## C (space group Fd-3m, cubic), arsenic–phosphorus defect pair (AsC–PC)
HSE06 results
remark: As_C–P_C(0) is lower with its parts further apart
net spin moment at charge 0: 0 μB